Calculated properties

Formula  Space group  Theory  Result
GdCuOS  P4/nmm  r2SCAN  EFG Vzz (Gd) 11.9 ×10²¹ V/m²; asymmetry parameter η of the Gd EFG tensor 0.00; modulus of the gadolinium nuclear quadrupole coupling e²Qq/h 365 MHz; highest-frequency Gd NQR line 183 MHz; EFG Vzz (Cu) 0.042 ×10²¹ V/m²; asymmetry parameter η of the Cu EFG tensor 0.00
Ba2BiTaS6  C2/m  r2SCAN+rVV10  EFG Vzz (Ba) -5.93 ×10²¹ V/m²; asymmetry parameter η of the Ba EFG tensor 0.75; modulus of the barium nuclear quadrupole coupling e²Qq/h 33.8 MHz; highest-frequency Ba NQR line 18.4 MHz; EFG Vzz (Bi) -4.74 ×10²¹ V/m²; asymmetry parameter η of the Bi EFG tensor 0.26
H3NiO7SY  No. 62  r2SCAN+U  EFG Vzz (Y) -14.8 ×10²¹ V/m²; asymmetry parameter η of the Y EFG tensor 0.07; EFG Vzz (Ni) 5.27 ×10²¹ V/m²; asymmetry parameter η of the Ni EFG tensor 0.59; modulus of the nickel nuclear quadrupole coupling e²Qq/h 20.6 MHz; highest-frequency Ni NQR line 10.9 MHz
SrCaCrNbO6  Pc  r2SCAN+U  EFG Vzz (Nb) 0.74 ×10²¹ V/m²; asymmetry parameter η of the Nb EFG tensor 0.89; modulus of the niobium nuclear quadrupole coupling e²Qq/h 5.71 MHz; highest-frequency Nb NQR line 0.887 MHz